disilver sulfide (Ag2S) (Cmcm); DFT (r2SCAN); magnetic moment 0.00 μB/atom
Y3Mn2As2F7 (Immm); r²SCAN+U; volume 17.9 Å³/atom